DFT results

CaZrN2 [R-3m] by r2SCAN meta-GGA -> magnetic moment 0.00 μ_B/atom
Ti2TaSn [Cmcm] by r2SCAN meta-GGA -> magnetic moment 0.00 μ_B/atom